compound & space group & method & density ρ [g/cm³] & formation energy with respect to competing phases [meV per atom] & density of states at the Fermi energy [per eV per atom] \\
\hline
Ti$_2$CuAuSi$_2$ (titanium copper gold silicide) & Pmn2$_1$, No. 31 & r2SCAN meta-GGA & 7.77 & 35 & 0.60 \\